Computed values

α-Ga<sub>2</sub>O<sub>3</sub> (space group R-3c), In atom occupying a Ga lattice site (In<sub>Ga</sub>), defect charge q = 0, n<sub>def</sub> = 1 × 10^20 cm^-3, orientation-averaged / HSE06 (partly with r²SCAN force constants) + T-matrix and Boltzmann transport (remark: the same calculation in r2SCAN missed its lab check) / lattice thermal conductivity at 300 K (free paths limited by boundaries to 20 nm): 5.51 W/(m K) / lattice thermal conductivity at 300 K (free paths limited by boundaries to 100 nm): 8.29 W/(m K) / lattice thermal conductivity at 300 K (free paths limited by boundaries to 1000 nm): 11.9 W/(m K)
layer of N adatoms on the Si-terminated (10-12) surface of NbSi<sub>2</sub>, supercell area of 1.53 nm² / optB88-vdW//rev-vdW-DF2 (remark: not checked against measurements; the surface itself rearranges; lies above a mixture of thinner and denser layers in rev-vdW-DF2) / mean formation energy per adsorbate (7.8 per nm², against N2(g)): -0.97 eV / mean formation energy per adsorbate (9.8 per nm², against N2(g)): -0.93 eV